Simulation summary

r²SCAN and HSE06 run on CuSeO3·2H2O in P212121, no. 19 finished: frequency of the most intense IR-active phonon = 3085 cm-1, intensity of the strongest infrared line = 1957 km/mol, total infrared absorption intensity = 11716 km/mol, highest polar LO phonon frequency = 3635 cm-1
r2SCAN run on delafossite cuprous aluminate in R-3m, no. 166 finished: frequency of the most intense IR-active phonon = 507 cm-1, intensity of the strongest infrared line = 1633 km/mol, total infrared absorption intensity = 2607 km/mol, highest polar LO phonon frequency = 881 cm-1